DFT results

r²SCAN gives Ge1 In1 Ni1 [P2$_1$/m, no. 11] a mass per unit volume of 7.54 g/cm3, a decomposition energy (negative if stable) of 54 meV/atom, an atomisation energy per atom of 3.78 eV atom⁻¹ and an electronic density of states at the Fermi level N(E$_F$) of 0.40 per eV per atom.
GGA-PBEsol predicts that H1 Mg2 Pt2 [Cmce, no. 64] has a total magnetic moment per atom of 0.00 μB per atom.
r²SCAN gives Al2Ge2O7 [P2/m] a compression modulus of 214 GPa.
r²SCAN gives Cr3CoB2 [Fmm2] (no spin) a compression modulus of 317 GPa.
r2SCAN+U gives O5 V4 [I4/m, no. 87] (remark: not an altermagnet) a transport spin polarization for the optimal current direction of 0.00 %, a largest altermagnetic band splitting of 0.00 eV and an average altermagnetic spin splitting of 0.000 eV.
HSE predicts that PbSnS3 [Pnma] has a theoretical band-gap energy of 1.60 eV. In experiments on PbSnS3 (Pnma), the band gap is 1.05 eV (orthorhombic).
r²SCAN gives Au5 Mn2 Pd5 [C2/m, no. 12] a modulus of rigidity (G) of 49 GPa and an E of 134 GPa.
r²SCAN gives Ni1 Sc2 Zn16 [R3m, no. 160] a mass per unit volume of 7.11 g/cm3, a decomposition energy (negative if stable) of 22 meV/atom, an atomisation energy per atom of 2.11 eV atom⁻¹ and an electronic density of states at the Fermi level N(E$_F$) of 0.37 per eV per atom.
r²SCAN predicts that C2 Hf1 Nb1 [R-3m, no. 166] has an atomic volume of 11.8 Å³ per atom.
r²SCAN gives Cu6 Ge1 S8 W1 [F-43m, no. 216] a modulus of rigidity (G) of 26 GPa and an E of 70 GPa.
GGA-PBEsol gives Hf2 Ni9 Sn1 [P-3m1, no. 164] a modulus of rigidity (G) of 98 GPa and an E of 252 GPa.
HSE predicts that Na8CeZr3O12 [C2] has a total magnetic moment per atom of 0.00 μB per atom.
r2SCAN+U predicts that LiV$_2$O$_4$ spinel has a maximum local moment m$_{max}$ of 1.20 μ_B, a magnetization of 0.50 T, an abs((N_↑ − N_↓)/(N_↑ + N_↓)) at E$_F$ of 100 % and a FM stabilisation energy against the most favourable competing order of 10 meV per magnetic atom.
r2SCAN+U gives BiNi2ScO6 [R3] a mass per unit volume of 6.78 g/cm3 and a decomposition energy (negative if stable) of 54 meV/atom.
r2SCAN+U predicts that CrO(SO4) [P212121] has a mass per unit volume of 3.31 g/cm3 and a decomposition energy (negative if stable) of 78 meV/atom.
UppASD on a fit to orders in HSE06 gives As1 Li1 Mn1 [F-43m, no. 216] a Néel point adopted for the spin-dynamics calculation of 169 K.